Computed values

Crystal  Case  Functional  Remark  Harmonic wavenumber of the band's lowest mode [cm-1]  Harmonic wavenumber of the band's highest mode [cm-1]
α-cristobalite SiO$_{2}$(101) with a single-silanol density of 4.9 nm⁻²  band of the umbrella of CH3 bonded to C (mixed with the wag of CH2 bonded to C and N; 3 modes per cell) at the reacting site after the step O-SiMe3* + SiH2(NEt2)2 → O-SiH2(NEt2)* + SiMe3(NEt2) (earlier: SiMe3(NMe2) binds at O-H and loses NMe2 as HNMe2), A$_{cell}$ = 1.6 nm²  r2SCAN+rVV10  such values missed their lab check in r2SCAN+rVV10; the product may have lower forms  1391  1403